First-principles data

Q: What does r²SCAN+rVV10 give for CuSn₃Zr₅ [P6₃/mcm, hexagonal] (+3% uniaxial strain along [0001])?
A: The density of states within about 0.4 eV of the Fermi level is 0.770 states/eV per atom.

Q: What does rVV10 give for Cd₃MgSe₆Sn₂ [P4mm, tetragonal] (remark: doubtful: the average over energy may be far from the value at the Fermi level itself, and can even change the other way)?
A: The density of states within about 0.4 eV of the Fermi level is 0.216 states/eV per atom.